Computed values

With ωB97M-V//ωB97X-D3(BJ), we obtain for the dissociation of SnH₂I₂ into SnH₂I and I in the gas phase (remark: not checked against measurements) a bond dissociation energy at 0 K of 2.57 eV.
Calculations on the dissociation of SiF(OH)₃ into Si(OH)₃ and F in the gas phase with CCSD(T)//ωB97X-D3(BJ) (remark: not checked against measurements) yield a bond dissociation energy at 0 K of 7.10 eV.
With ωB97M-V//ωB97X-D3(BJ), we obtain for the dissociation of CF₃CHFCHF₂ into CHF₂CHCF₃ and F in the gas phase (parent molecule: 1,1,1,2,3,3-hexafluoropropane) (remark: not checked against measurements) a bond dissociation energy at 0 K of 4.70 eV.
With CCSD(T)//ωB97X-D3(BJ), we obtain for the gas-phase dissociation SnH2(tBu) → SnH2 + tBu (remark: not checked against measurements) a bond dissociation energy at 0 K of 1.40 eV.
With B2GP-PLYP-D3(BJ)//ωB97X-D3(BJ), we obtain for the dissociation of LaOCl into LaCl and O in the gas phase (remark: not checked against measurements; a ground state's spin is unsure) a bond dissociation energy at 0 K of 7.57 eV.
With CCSD(T)//ωB97X-D3(BJ), we obtain for the dissociation of CrCl₄ into CrCl₃ and Cl in the gas phase (remark: not checked against measurements; some of this molecule's thresholds have a large triples correction) a bond dissociation energy at 0 K of 2.57 eV.
Calculations on the gas-phase dissociation MoO2Me → Mo(O)Me + O with PBE0-D3(BJ)//ωB97X-D3(BJ) (remark: not checked against measurements) yield a bond dissociation energy at 0 K of 6.32 eV.
Calculations on the gas-phase dissociation Sn(allyl)Me3 → SnMe3 + allyl with ωB97M-V//ωB97X-D3(BJ) (remark: not checked against measurements) yield a bond dissociation energy at 0 K of 2.34 eV.
Calculations on cleavage of the TiCl₂–NH₃ bond in gas-phase TiCl₂(NH₃) with CCSD(T)//ωB97X-D3(BJ) (remark: not checked against measurements) yield a bond dissociation energy at 0 K of 1.28 eV.
With PBE0-D3(BJ)//ωB97X-D3(BJ), we obtain for the gas-phase dissociation MoOCl(OtBu) → MoCl(OtBu) + O (remark: not checked against measurements) a bond dissociation energy at 0 K of 6.52 eV.
Calculations on the dissociation of CH₂FCH₂F into CH₂FCH₂ and F in the gas phase (parent molecule: 1,2-difluoroethane) with CCSD(T)//ωB97X-D3(BJ) (remark: not checked against measurements) yield a bond dissociation energy at 0 K of 4.76 eV.
Calculations on the dissociation of WSF₃ into WF₃ and S in the gas phase with B2GP-PLYP-D3(BJ)//ωB97X-D3(BJ) (remark: not checked against measurements; a ground state's spin is unsure) yield a bond dissociation energy at 0 K of 5.12 eV.
With CCSD(T)//ωB97X-D3(BJ), we obtain for the gas-phase dissociation AlBr3(SMe2) → AlBr3 + Me2S (remark: not checked against measurements) a bond dissociation energy at 0 K of 1.24 eV.
Calculations on the gas-phase dissociation C2F5 → C2F4 + F (parent molecule: pentafluoroethyl radical) with PBE0-D3(BJ)//ωB97X-D3(BJ) (remark: not checked against measurements) yield a bond dissociation energy at 0 K of 3.15 eV.
Calculations on the gas-phase dissociation Ni(CO)3(SMe2) → Ni(CO)2(SMe2) + CO with ωB97M-V//ωB97X-D3(BJ) (remark: not checked against measurements) yield a bond dissociation energy at 0 K of 0.95 eV.
With r²SCAN-D4//ωB97X-D3(BJ), we obtain for the gas-phase dissociation Ta(OEt)4 → Ta(OEt)3 + OEt (remark: not checked against measurements; a structure keeps a stray imaginary mode) a bond dissociation energy at 0 K of 3.90 eV.